gaseous ZrF(NH2), name: amidofluorozirconium / ωB97X-D3(BJ) (remark: a ground state's spin is unsure) / q_Hirshfeld(Zr) 0.49 e / q_Hirshfeld(F) -0.31 e / Hirshfeld charge of the amido ligand -0.19 e / unpaired spin population on zirconium from Hirshfeld analysis 1.94 / unpaired spin population on fluorine from Hirshfeld analysis 0.02 / amido ligand spin population (Hirshfeld) 0.03
gaseous ZrH(NHMe)3, name: hydridotris(methylamido)zirconium / ωB97X-D3(BJ) / q_Hirshfeld(Zr) 0.60 e / Hirshfeld charge of the lone H atom attached to the central Zr atom -0.21 e / Hirshfeld charge on each methylamido ligand -0.13 e
gaseous Zr(NCO)4⁺, doublet, cation of: tetrakis(isocyanato)zirconium / ωB97X-D3(BJ) / q_Hirshfeld(Zr) 1.07 e / least positive Hirshfeld charge on one isocyanato ligand -0.12 e / most positive Hirshfeld charge on one isocyanato ligand 0.09 e / unpaired spin population on zirconium from Hirshfeld analysis -0.03 / lowest Hirshfeld spin population on one isocyanato ligand 0.00 / highest Hirshfeld spin population on one isocyanato ligand 0.52
gaseous ZrCl2(NEt2)⁻, singlet, anion of: dichloro(diethylamido)zirconium / ωB97X-D3(BJ) / q_Hirshfeld(Zr) 0.03 e / least positive Hirshfeld partial charge among the chlorine atoms -0.35 e / most positive stockholder (Hirshfeld) charge of any Cl atom -0.34 e / total Hirshfeld charge of the N(C2H5)2 fragment -0.34 e
gaseous ZrCl4(OH2)⁺, doublet, cation of: aquatetrachlorozirconium / ωB97X-D3(BJ) / q_Hirshfeld(Zr) 0.68 e / least positive Hirshfeld partial charge among the chlorine atoms -0.08 e / most positive stockholder (Hirshfeld) charge of any Cl atom 0.09 e / Hirshfeld charge on the aqua ligand 0.34 e / unpaired spin population on zirconium from Hirshfeld analysis 0.00 / minimum Cl atomic spin population (Hirshfeld) 0.00
gaseous ZrFCl3⁺, doublet, cation of: trichlorofluorozirconium / ωB97X-D3(BJ) / q_Hirshfeld(Zr) 0.97 e / q_Hirshfeld(F) -0.18 e / least positive Hirshfeld partial charge among the chlorine atoms -0.04 e / most positive stockholder (Hirshfeld) charge of any Cl atom 0.12 e / unpaired spin population on zirconium from Hirshfeld analysis -0.01 / unpaired spin population on fluorine from Hirshfeld analysis 0.00
gaseous ZrCl3(OPh), name: trichloro(phenoxo)zirconium / ωB97X-D3(BJ) / q_Hirshfeld(Zr) 0.70 e / Hirshfeld net atomic charge on each chlorine -0.19 e / Hirshfeld charge on the phenoxo ligand -0.13 e
gaseous ZrCl3(NEt2)⁺, doublet, cation of: trichloro(diethylamido)zirconium / ωB97X-D3(BJ) / q_Hirshfeld(Zr) 0.71 e / Hirshfeld net atomic charge on each chlorine -0.09 e / total Hirshfeld charge of the N(C2H5)2 fragment 0.56 e / unpaired spin population on zirconium from Hirshfeld analysis 0.04 / Hirshfeld spin density on each chlorine atom 0.01 / net Hirshfeld spin of the N(C2H5)2 fragment 0.94
gaseous ZrCl3Br⁻, doublet, anion of: bromotrichlorozirconium / ωB97X-D3(BJ) / q_Hirshfeld(Zr) 0.33 e / Hirshfeld net atomic charge on each chlorine -0.33 e / q_Hirshfeld(Br) -0.34 e / unpaired spin population on zirconium from Hirshfeld analysis 0.83 / Hirshfeld spin density on each chlorine atom 0.04 / unpaired spin population on bromine from Hirshfeld analysis 0.05
gaseous ZrCl4(CO)⁺, doublet, cation of: carbonyltetrachlorozirconium / ωB97X-D3(BJ) / q_Hirshfeld(Zr) 0.68 e / least positive Hirshfeld partial charge among the chlorine atoms -0.05 e / most positive stockholder (Hirshfeld) charge of any Cl atom 0.10 e / Hirshfeld charge on the CO ligand 0.26 e / unpaired spin population on zirconium from Hirshfeld analysis 0.00 / minimum Cl atomic spin population (Hirshfeld) 0.00
gaseous ZrF4(NMe3)⁺, doublet, in loosely held pieces, cation of: tetrafluoro(trimethylamine)zirconium / ωB97X-D3(BJ) / q_Hirshfeld(Zr) 1.08 e / least positive Hirshfeld partial charge among the fluorine atoms -0.28 e / most positive stockholder (Hirshfeld) charge of any F atom -0.25 e / unpaired spin population on zirconium from Hirshfeld analysis 0.00 / Hirshfeld spin density on each fluorine atom 0.00
gaseous ZrCl4(PH3)⁺, doublet, cation of: tetrachloro(phosphine)zirconium / ωB97X-D3(BJ) / q_Hirshfeld(Zr) 0.65 e / least positive Hirshfeld partial charge among the chlorine atoms -0.08 e / most positive stockholder (Hirshfeld) charge of any Cl atom -0.03 e / Hirshfeld partial charge on the phosphine ligand 0.61 e / unpaired spin population on zirconium from Hirshfeld analysis 0.02 / minimum Cl atomic spin population (Hirshfeld) 0.00
gaseous ZrCl2Br, name: bromodichlorozirconium / ωB97X-D3(BJ) / q_Hirshfeld(Zr) 0.55 e / Hirshfeld net atomic charge on each chlorine -0.19 e / q_Hirshfeld(Br) -0.17 e / unpaired spin population on zirconium from Hirshfeld analysis 0.96 / Hirshfeld spin density on each chlorine atom 0.01 / unpaired spin population on bromine from Hirshfeld analysis 0.01
gaseous Zr(vinyl)(OMe)3, name: trimethoxo(vinyl)zirconium / ωB97X-D3(BJ) / q_Hirshfeld(Zr) 0.82 e / vinyl group Hirshfeld charge -0.22 e / q_Hirshfeld per OCH₃ ligand -0.20 e
gaseous ZrCpMe3, name: (cyclopentadienyl)trimethylzirconium / ωB97X-D3(BJ) / q_Hirshfeld(Zr) 0.63 e / net Hirshfeld charge on the C₅H₅ ligand 0.01 e / Hirshfeld charge on each CH3 ligand -0.21 e
gaseous ZrCp2Me2, name: bis(cyclopentadienyl)dimethylzirconium / ωB97X-D3(BJ) / q_Hirshfeld(Zr) 0.49 e / net charge on each Cp ligand from Hirshfeld population analysis -0.02 e / Hirshfeld charge on each CH3 ligand -0.23 e